## TiV$_2$WSi$_8$ (space group P2, #3), neutral missing silicon atom (Va$_{Si}$) (site 1 of 8), supercell size: 36 atoms
DFT (r2SCAN) results
mean outward shift of the defect site's first shell of neighbours: -0.046 Å
largest shift of a host atom: 0.244 Å

## Hf$_2$Mn$_3$Ge (space group R-3m, #166), neutral missing hafnium atom (V$_{Hf}$), supercell size: 24 atoms
DFT (PBEsol) results
mean outward shift of the defect site's first shell of neighbours: -0.026 Å
largest shift of a host atom: 0.220 Å

## r-BN (space group R3m, #160), neutral boron interstitial (B$_{i}$), supercell size: 64 atoms
r2SCAN+rVV10 results
net spin moment of the cell: 1 μB
largest spin moment on one atom: 0.183 μB

## Ba$_3$Sr$_2$Ca (space group Cmmm, #65)
DFT (r2SCAN) results
lattice constant a: 6.824 Å
lattice constant b: 20.34 Å
lattice constant c: 4.978 Å
density: 3.015 g/cm³
mean distance to the nearest neighbour: 4.165 Å
shortest distance between two atoms: 4.141 Å

## Fr2MgF4 (space group I4/mmm)
DFT (PBEsol) results
calculated band gap: 5.53 eV

## Cu4ZnCdSn2S8 (space group C2)
PET-MAD-S 1.6 (machine-learned potential) results
volume: 20.5 Å³/atom

## Na2SnI4 (space group Cmmm)
DFT-LDA results
shear modulus (Hill average): 9.62 GPa
Young's modulus (Hill average): 24.78 GPa
Poisson's ratio (Hill average): 0.287
longitudinal speed of sound in a polycrystal: 2.609 km/s
transverse speed of sound in a polycrystal: 1.425 km/s
elastic Debye temperature: 146.6 K

## ZrSnS$_4$ (space group P2$_1$/m, #11), two-dimensional (2D) nanosheet, 1-layer-thick film
HSE06+D3 results
ionization energy: 7.25 eV

## CrTi$_2$ZrN$_4$ (space group R3m, #160), (11-20) face, 4.6 Å thick film
DFT (PBEsol) results
work function: 3.41 eV

## CsInBr$_2$ (space group C2/c, #15)
DFT (PBEsol) results
lattice constant a: 10.13 Å
lattice constant b: 9.610 Å
lattice constant c: 8.048 Å
density: 4.165 g/cm³
mean distance to the nearest neighbour: 3.104 Å
β of the conventional cell: 124.0 °

## SrPdNiGa$_5$ (space group Imm2, #44)
PET-OMat-S (machine-learned potential) results
lowest optical phonon at the zone centre (negative if imaginary): 54.71 cm⁻¹

## Al$_2$V$_2$O$_7$ (space group C2/c, #15), (001) face, 14.5 Å thick film
MGGAC results
largest spin moment on one atom: 1.087 μB

## L12 AuCu$_3$ (space group Pm-3m, #221), nickel-on-copper substitution (Ni$_{Cu}$), substituted fraction x = 1/24
DFT (r2SCAN) results
substitution energy: 0.17 eV

## Zr$_4$FeCo (space group I422, #97), neutral missing zirconium atom (V$_{Zr}$), 24-atom supercell, referenced to the pure elements
DFT-LDA results
remark: doubtful: it includes the strain energy of another functional's geometry
defect formation energy: 3.32 eV

## Y$_5$CS$_5$ (space group P-1, #2), neutral missing yttrium atom (V$_{Y}$) (site 3 of 3), supercell size: 33 atoms
DFT-LDA results
density of states within about 0.4 eV of the Fermi level: 0.059 states/eV per atom

## MgZr$_5$In$_6$ (space group P-1, #2), scandium-on-zirconium substitution (Sc$_{Zr}$) (next to 8 In, 1 Mg and 3 Zr), substituted fraction x = 1/10
SevenNet-0 (machine-learned potential) results
substitution energy: -0.48 eV

## BaFeSi$_3$ (space group I4mm, #107), neutral missing iron atom (V$_{Fe}$), supercell size: 25 atoms
DFT (r2SCAN) results
mean outward shift of the defect site's first shell of neighbours: 0.533 Å
largest shift of a host atom: 0.566 Å

## SrAg2Zn (space group R3m)
hybrid DFT (HSE06) results
calculated band gap: 0.00 eV

## MnCo2Ge (space group Fm-3m), Cr substituting for Ge, 1 in 8
SevenNet-l3i5 (machine-learned potential) results
substitution energy: 1.41 eV

## TiCu2Al (space group P63/mmc), (10-10) surface, 10.6 Å film
PET-OMAD-S (machine-learned potential) results
surface energy: 2.36 J/m2

## Mg4Te3S (space group Amm2)
DFT (PBEsol) results
mean electron mass: 0.23 m_e

## Fe3Co3Pt2 (space group Fmmm)
hybrid DFT (HSE06) results
remark: doubtful: it relaxed to a cell whose proportions differ from the given one's by over 8%
calculated band gap: 0.00 eV

## KLi2LuSb2 (space group #12)
hybrid DFT (HSE06) results
calculated band gap: 1.07 eV

## Rh$_3$Al$_4$ (space group R-3m, #166)
hybrid DFT (HSE06) results
density of states within about 0.2 eV of the Fermi level: 0.399 states/eV per atom